1. monoclinic Bi4STe5 (Cm, No. 8), shear strain of +0.75% between the [010] and [001] directions: r2SCAN+D3(BJ) calculated smallest direct gap 0.701 eV
2. Mg2Al (C2/c): r2SCAN bulk modulus 51 GPa